Computed values

Formula, Symmetry, System, Functional, Remark, Result
Ni(acac)2 adsorbed on Al/Ni-terminated NiAl(110) precovered with 4.9 C2H5 per nm², -, "1.64 nm² cell, acac: acetylacetonate", optB88-vdW//rev-vdW-DF2, the same calculation in rev-vdW-DF2 missed its lab check on clean surfaces, adsorption energy E_ads (negative = bound) -1.05 eV
amorphous Al2O3 on amorphous InGaZnO4, -, "O atom (bonded to 1 H at 0.97 Å, 1 Zn at 2.15 Å and 2 In at 2.30 to 2.40 Å; bonded to the added H; 6.9 Å into the amorphous InGaZnO4 from the other interface) at an O vacancy with added 2 H (charge +2; 6.8 Å into the amorphous InGaZnO4 from the interface) in a stack", PBEsol ΔSCF on HSE06 geometries, atoms' shifts narrowly missed their lab check; one small model of the interface; includes a wider rearrangement of the stack; atoms move off their sites, "oxygen 1s binding energy minus its average over the interior of the amorphous InGaZnO4 lacking the defect 1.71 eV; initial-state O 1s CLS vs. the mean line of the defect-free a-InGaZnO4 interior 1.18 eV; total minus initial-state O 1s BE shift, both measured from the mean line inside the amorphous InGaZnO4 with the defect absent 0.53 eV"
C-type Y2O3, -, "Co_Y, charge -2, spin 1, on the Y site with 6 O at a mean 2.28 Å, about C1 symmetry, nucleus: Co with 3 O at 2.01 to 2.09 Å, part of the defect and with the most spin", DD-PBE0 on HSE06 geometries, not checked against measurements, ⁵⁹Co nuclear quadrupole coupling constant 53.1 MHz
a-InGaZnO (In:Ga:Zn = 2:3:1), -, "Ga atom (bonded to 4 O at 1.81 to 1.92 Å), no defects, quench #7", HSE06 on r²SCAN geometries, such values missed their lab check; a learned potential made the glass, NQCC C_Q for Ga-71 16.4 MHz
a-InGaZnO4 at a low density of 5.53 g/cm³, -, "Ga atom (bonded to 4 O; 3.35 Å from the defect) at two interstitial H from a split H2 (charge 0; as one H on metal and a hydroxyl; the metals nearest to either H are Zn at 1.6 Å, Ga at 2.4 Å, Zn at 2.5 Å, Ga at 2.6 Å and Zn at 2.7 Å)", DFT (r2SCAN), such values missed their lab check; a learned potential made the glass, NQCC C_Q for Ga-71 -19.2 MHz; quadrupole asymmetry parameter η 0.09
Nb ad-cluster of 4 atoms on Co(0001), -, no chemical reaction with the support, r²SCAN+rVV10, this method missed its lab check; the program warned about an electronic state, E_upright/heaped − E_flat 0.81 eV
gaseous RuH(OSi(OH)(OSiH3)2)(chd)(CO)2, -, "chd: 1,3-cyclohexadiene", ωB97X-D3(BJ), -, magnitude of the dipole moment 4.52 D
aqueous cleavage of the Si-O bond of Si(CH2SiH3)(OH)2-OSiH3 (a cluster model of a low-k film or a silane's monolayer) by HF2⁻, -, "plus 3 explicit H2O, etchant conc. 1 M, proceeding associatively", LC-ωPBE-D3(BJ)/SMD//B3LYP-D4, this method missed its lab check; the change with temperature is unreliable, decadic logarithm of the Eyring–Polanyi rate per bond in s⁻¹ at 80 °C with etchant at 1 mol dm⁻³ 1.8
alpha-quartz SiO2, P3221, "Sn on Si's site next to interstitial Cu, charge 0, spin 1/2, about C1 symmetry, nucleus: Cu with 3 O at 1.97 to 2.05 Å, part of the defect, 3.0 Å from the atom with the most spin", DD-PBE0 on HSE06 geometries, not checked against measurements; this charge is never the stable one, ⁶³Cu quadrupole coupling constant CQ -66.8 MHz
O vacancy near the o-Hf0.5Zr0.5O2(100)/a-Al2O3 interface, -, "z = 2.3 Å into a-Al2O3 (z = 0 at interface 1), bonding neighbors: 3 Al", hybrid DFT (HSE06), one site in one model; a lower structure may be missing; this method missed its lab check, "ε(+2/0) − E_VBM (orthorhombic Hf0.5Zr0.5O2) 4.08 eV; (+2/0) defect level below EC of o-Hf0.5Zr0.5O2 1.48 eV; E(+2/0) − EV, with EV of amorphous Al2O3 3.67 eV; trap level (+2/0) below EC of a-Al2O3 1.77 eV"
wurtzite AlN, P63mc, "Ge on Al's site next to Zr on Al's site, charge -1, spin 1/2, about Cs symmetry, nucleus: Al with 4 N at 1.88 to 1.90 Å, 5.3 Å from the atom with the most spin, mean of 2 alike", r²SCAN on HSE06 geometries, -, ²⁷Al quadrupolar coupling constant 1.56 MHz; local spin population from Voronoi analysis 0.003 electrons
ferroelectric orthorhombic HfO2, -, "N_O, O site with 3 Hf ligands, mean bond length 2.10 Å, net spin moment 1 μB when the charge is 0 and 0 μB when it is -1, metastable geometry at charge -1", HISS, this method missed its lab check, (0/-1) acceptor level above the valence band 3.04 eV; (0/-1) acceptor level below the conduction band 3.93 eV
a shorted capacitor of polar (Pca21) HfO2 (001) between Ti-ended TiN(111) electrodes, -, "8 cation planes thick, rock-salt TiN strained to fit the film, abrupt single-domain model, polarization counted from cubic fluorite, with 1/2 F added for each outermost cation at its top interface, polarized toward the top interface", LDA on r²SCAN+rVV10 geometries, the same calculation in HSE06 missed its lab check, electron barrier height for polarization directed away from the interface 0.84 eV; n-type Schottky barrier with polarisation pointing towards the interface 0.63 eV; EF − EV at the interface that the polarisation points away from 3.45 eV; hole barrier Φh at the interface with positive bound polarization charge 3.66 eV
wurtzite ZnO, -, "Na_Zn–Na_Zn, charge -1, spin 1/2, about Cs symmetry, nucleus: Na with 4 O at 2.15 to 2.25 Å, part of the defect, 2.25 Å from the atom with the most spin", r²SCAN on HSE06 geometries, the isotropic part lacks core polarization, isotropic hyperfine constant A_iso of ²³Na -7.78 MHz; ²³Na axial hyperfine parameter b (with A∥ = a + 2b) 2.99 MHz
bare Rh(111), -, "Hf atom (bonded to 3 N, H and C, and to 3 Rh of the surface) of intact adsorbed HfCp(NMe2)3, coverage 1.01 per nm²", RPBE ΔSCF on r²SCAN+rVV10 geometries, "its lab check passed, but had no case like this; partly dissociated, with a bond stretched by over 18%; its calibration, in a metal, may not carry over; less sure for a transition metal in a compound", "Hf 4f7/2 core-level binding energy (CLBE, Fermi-level reference, aligned to one measured peak) 15.21 eV"
gaseous MoCp(CO)2(NO), -, name: dicarbonyl(cyclopentadienyl)(nitrosyl)molybdenum, binary-encounter-Bethe (BEB) theory on G0W0 levels//ωB97X-D3(BJ), not checked against measurements, "electron-impact ionization rate constant (Maxwellian EEDF, Te = 2 eV) 1.2e-15 m³/s; electron-impact ionization rate constant (Maxwellian EEDF, Te = 3 eV) 7.4e-15 m³/s; electron-impact ionization rate constant (Maxwellian EEDF, Te = 5 eV) 4e-14 m³/s; electron-impact ionization rate constant (Maxwellian EEDF, Te = 10 eV) 1.9e-13 m³/s"
α-Al2O3, R-3c, "Ag on Al's site, net spin 0 μB at charge +2 and 1 μB at charge +1", HISS, "such barriers missed their lab check, and real ones can be far lower", "classical thermal barrier for hole capture from the 1D configuration-coordinate model, starting charge state +1 0.00 eV; Marcus-theory energy barrier to hole capture, initial charge +1 0.00 eV"
otherwise H-terminated 4H-SiC(11-20), -, "reaction GeH4(g) → GeH3* + H* (dissociative adsorption; GeH3 goes to the C atom and H to the Si atom) at two bonded surface atoms (bare Si and bare C), simulation cell of area 1.07 nm²", transition-state theory on HSE06-D3(BJ)//r²SCAN+rVV10, r2SCAN+rVV10 missed its lab check on barriers, decadic logarithm of the rate of passage over the barrier (s⁻¹ per empty site) starting from gas at 1 Torr and 1100 °C 3.6; decadic logarithm of the rate of passage over the barrier (s⁻¹ per empty site) starting from gas at 1 Torr and 1350 °C 3.6; decadic logarithm of the rate of passage over the barrier (s⁻¹ per empty site) starting from gas at 1 Torr and 1600 °C 3.5; log_10 k(1100 °C) for barrier crossing by the adsorbed reactant (k in s⁻¹) 10.6; log_10 k(1350 °C) for barrier crossing by the adsorbed reactant (k in s⁻¹) 10.7; log_10 k(1600 °C) for barrier crossing by the adsorbed reactant (k in s⁻¹) 10.8
a-In-Zn-O (cation ratio In:Zn = 5:1), -, "In atom (bonded to 5 O at 2.09 to 2.21 Å), no defects, quench #6", DFT (r2SCAN), "such values missed their lab check, which had only other elements; a learned potential made the glass; the sign means little, as η is near 1", nuclear quadrupole interaction constant C_Q(¹¹⁵In) 156 MHz; quadrupole asymmetry parameter η 0.99
gaseous Ta(OMe)3, -, name: trimethoxotantalum, CCSD(T)//ωB97X-D3(BJ), not checked against measurements, ionization energy without geometry relaxation 5.87 eV; first adiabatic ionization energy 5.78 eV
reaction Zr(cyclo[CCHCHCHCH])CpCl2* → ZrCpCl2* + cyclo[CCHCHCHCH]* on Al-terminated D023-ZrAl3(110), -, -, harmonic transition-state theory on rev-vdW-DF2, this method missed its lab check on barriers, "log10 kf(200 °C) in s⁻¹ 8.8; log10 kf(300 °C) in s⁻¹ 9.5; log10 kf(400 °C) in s⁻¹ 10.0; log₁₀(k_−1/s⁻¹), reverse step, per site with θ = 1 for each reacting adsorbate, T = 300 °C 8.4"
quartz-type GeO2, -, Au_Ge, hybrid DFT (HSE06), -, "distance between Au and its nearest neighbor O in the 0 charge state 1.93 Å; distance of the Au atom from the lattice site, charge 0 0.17 Å; distance between Au and its nearest neighbor O in the -1 charge state 1.97 Å; distance of the Au atom from the lattice site, charge -1 0.10 Å; distance between Au and its nearest neighbor O in the -2 charge state 1.98 Å; distance of the Au atom from the lattice site, charge -2 0.95 Å"
"V_O with NH added, near the amorphous SiO2/amorphous InGaZnO4 interface", -, at a depth of 0.3 Å in amorphous SiO2 from interface 1, hybrid DFT (HSE06), one site in one model; the passivant doesn't stay bonded at the defect; this method missed its lab check, "isotropic part of the 14N hyperfine tensor at the atom with the largest spin, charge state +1 31.5 MHz"
a-InGaZnO (In:Ga:Zn = 2:1:2), -, "O atom (bonded to 1 In and 2 Zn; 2.98 Å from the defect) at interstitial H (charge -1; as H on metal; nearest metals In at 1.8 Å, Zn at 1.9 Å, Ga at 2.7 Å, Zn at 2.8 Å and In at 3.6 Å)", DFT (r2SCAN), "not checked against measurements; a learned potential made the glass; usually not the lowest form at this charge; includes a lasting rearrangement of the glass; without the cell's charged background, about 0.2 eV higher per unit of positive charge; with the core hole its sign may differ", "O 1s binding energy shift without final-state effects, relative to the O average in the defect-free film 0.17 eV; initial-state ΔBE(O 1s) vs. the same atom without the defect -0.07 eV"
InAl3As4, P-43m, "Cu on In's site, an ordered alloy", hybrid DFT (HSE06), this method missed its lab check, highest stable charge q 0.00 e; minimum stable charge state -2 e
gas-phase reaction between CrO2Cl2 and CH3OH yielding the addition product Cr(OHCH2O)(OH)Cl2, -, -, ωB97M-V//ωB97X-D3(BJ), not checked against measurements, "heat of reaction ΔH at 298 K -251.8 kJ mol⁻¹; ΔG_rxn (100 °C, 1 bar) -194.2 kJ mol⁻¹; ΔG_rxn (200 °C, 1 bar) -178.7 kJ mol⁻¹; ΔG_rxn (300 °C, 1 bar) -163.4 kJ mol⁻¹; ΔG_rxn (400 °C, 1 bar) -148.4 kJ mol⁻¹"
a-In-Zn-O (cation ratio In:Zn = 2:1), -, "O atom (bonded to 2 In and 2 Zn; 3.63 Å from the defect) at interstitial H (charge +1; as a hydroxyl; nearest metals Zn at 2.5 Å, In at 2.6 Å, In at 2.7 Å, In at 3.1 Å and Zn at 3.1 Å)", HSE06 on r²SCAN geometries, "such values missed their lab check; a learned potential made the glass; includes a lasting rearrangement of the glass; the sign means little, as η is near 1", C_Q(¹⁷O) 2.26 MHz
"on Ir(100), the step BH2OC(CH3)(CHC(CH3)(O))(a) → acac(a) + BH2(a)", -, acac: acetylacetonate, optB88-vdW//rev-vdW-DF2, "the same calculation in rev-vdW-DF2 missed its lab check; a bond is so stretched that an adsorbate may be little more than its pieces; a lower, chelated state may have been missed; the barrier may be far too high, as the path may not begin at the reactant's lowest pose; a reactant or product has no intact minimum; further bonds break past the saddle", energy barrier for the surface reaction from the adsorbed initial state 1.38 eV
interfacial diffusion of Zn at the Cu(111)/Ru(0001) coincidence interface, -, "13:12 coincidence cell, rotation angle 16.1°, Ru strained by -2.7% and -2.7%", DFT-PBEsol, the same calculation in r2SCAN missed its lab check; an idealized interface, E_segr vs the solute in its ground-state site in bulk Cu (<0 = bound) -0.12 eV
the reaction TaCl* → Ta* + Cl* on Al-terminated Al3Ta(110) precovered with 8.6 C per nm², -, 1.4 nm² cell, rev-vdW-DF2, the layer has a lower arrangement that the search missed; the saddle has no imaginary mode on a rigid slab; the surface itself rearranges; may include a further rebuilding of the surface, stretched Ta-Cl bond length in the TS geometry (bond breaking) 3.14 Å; zero-point energy correction to the forward activation energy -0.01 eV
pristine (010) facet of β-phase Ga2O3, -, "Cl atom (bonded to 2 Ga of the surface) of reacted SiH2Cl2 (split into SiH2 (on O) and 2 × Cl (on Ga)), 0.73 nm⁻² coverage", HSE06 ΔSCF on r²SCAN+rVV10 geometries, "its lab check passed, but had no case like this; the surface is metastable, as it has a lower form; other products may be lower", binding energy Eb of the chlorine 2p3/2 level with respect to the vacuum level of the surface without adsorbates (calibrated to one measured line) 205.57 eV
splitting of AlH(CH3)2* into AlH(CH3)* and CH3* on the aluminum-terminated (110) face of Al3Ti already carrying 15.0 adsorbed fluorine atoms per square nanometer, -, A = 1.4 nm², rev-vdW-DF2, "this method missed its lab check on clean surfaces' barriers; the layer has a lower arrangement that the search missed; the barrier may be too high, as the path starts above the reactants' lowest state; the saddle has no imaginary mode on a rigid slab; the surface itself rearranges; the layer rearranges into a higher form than its reference, and a lower one may exist; may include a further rebuilding of the surface; the saddle is mainly another motion than the bond's breaking; it binds differently on the clean surface; the clean surface's value is doubtful", "TS energy shift, covered minus clean surface, gas-referenced 2.09 eV"